Sr3SeCl4 (space group R-3m) / PBE / ΔE_f -2.40 eV atom⁻¹
L12 La3In (space group Pm-3m), no spin / r2SCAN / ΔE_f -0.38 eV atom⁻¹
Ga3Mo3Nb (space group P-6m2) / r²SCAN+rVV10 / ΔE_f -0.10 eV atom⁻¹
VNCl (space group Pmmn) / r²SCAN+rVV10 / ΔE_f -1.28 eV atom⁻¹
Ta3K2I9 (space group C2/m) / rev-vdW-DF2 / ΔE_f -0.74 eV atom⁻¹
CoK2O3 (space group Cmcm) / r²SCAN+U / ΔE_f -1.39 eV atom⁻¹
cobalt orthosilicate (Co2SiO4) (space group Pmn2_1) / r²SCAN+U / ΔE_f -2.06 eV atom⁻¹ [experiment: Co2SiO4 (orthorhombic, Pnma): formation enthalpy -1398.7 kJ/mol, or -2.0709 eV/atom (298 K)]
NiLa9 (space group Cmcm) / PBE / ΔE_f -0.07 eV atom⁻¹
CoBaN (space group P4/mmm) / r²SCAN+rVV10 / ΔE_f -0.56 eV atom⁻¹
GeAs2Te4 (space group R-3m) / vdW-DF3-opt2 / ΔE_f -0.03 eV atom⁻¹
BeNa2As2 (space group P-42_1m) / HSEsol / ΔE_f -0.39 eV atom⁻¹
NiAs-type magnesium oxide (space group P6_3/mmc), NM calculation / r2SCAN / ΔE_f -2.81 eV atom⁻¹ [experiment: MgO (phase not stated): formation enthalpy -601.7 kJ/mol (298 K, macrocrystalline)]
CsKSnI6 (space group I-4) / r²SCAN+rVV10 / ΔE_f -1.02 eV atom⁻¹
Pt3ScB (space group P4mm) / r2SCAN / ΔE_f -0.90 eV atom⁻¹
AuRbBrCl2 (space group I4/mmm) / HSEsol / ΔE_f -1.03 eV atom⁻¹
LaTeI (space group Pnma) / r²SCAN+D4 / ΔE_f -1.82 eV atom⁻¹
Zn4CsP3 (space group P4/mmm) / r2SCAN / ΔE_f -0.42 eV atom⁻¹
Rb2KCl3 (space group P-3m1) / PBE / ΔE_f -1.99 eV atom⁻¹
Zn3Sm (space group R-3m) / PBE / ΔE_f -0.32 eV atom⁻¹
AuAgCl2 (space group C2/m) / r²SCAN+rVV10 / ΔE_f -0.45 eV atom⁻¹
InYRb2F6 (space group C2/c) / r2SCAN / ΔE_f -3.30 eV atom⁻¹
NaGeB3 (space group Amm2) / r2SCAN / ΔE_f -0.13 eV atom⁻¹
Al3LiCs2F12 (space group R-3m) / PBE / ΔE_f -3.36 eV atom⁻¹
VP2O7 (space group P2_1) / PBE+U / ΔE_f -2.51 eV atom⁻¹
AlCo2MgSe4 (space group I-4) / r2SCAN / ΔE_f -0.73 eV atom⁻¹
PdKCs (space group Pnma) / PBE / ΔE_f 0.05 eV atom⁻¹
NbInBa4O8 (space group P4/nmm) / r2SCAN / ΔE_f -2.88 eV atom⁻¹
Cu3AgS5 (space group R3m) / r²SCAN+rVV10 / ΔE_f -0.18 eV atom⁻¹
Pd3BaH6 (space group P6/mmm) / r2SCAN / ΔE_f -0.28 eV atom⁻¹
ReO3Br (space group Cm) / r²SCAN+rVV10 / ΔE_f -1.29 eV atom⁻¹
TlSr2MnO5 (space group Ima2) / r²SCAN+U / ΔE_f -2.29 eV atom⁻¹
Mn2CrTaO6 (space group R3) / PBE+U / ΔE_f -2.55 eV atom⁻¹